We ran DFT (r2SCAN) on Sr2RuCu3Ge4 in No. 115 and found that its shortest Cu–Ge distance is 2.47 Å, its shortest Ru–Ge distance is 2.47 Å and its shortest Sr–Cu distance is 3.22 Å.